Calculated properties

thermal ALD of Ir on Ir(111) from Ir(EtCp)(CO)2, then (CH3)3CNH2, doses: 10 Pa for 2 s then 100 Pa for 10 s, with 5 s purges / a mean-field microkinetic model on rev-vdW-DF2 (worse than guessing on published processes) (remark: this model missed its lab check; the precursor already loosens a ligand as it lands; the model has no sink for the precursor's carbon, so any that stays limits growth; by-products leave only because the model's crowding weakens their binding; self-limited growth, with solid C favoured; growth that counts as self-limited may still rise with the dose) / net Ir growth per cycle at 300 °C 3.6 atoms/nm²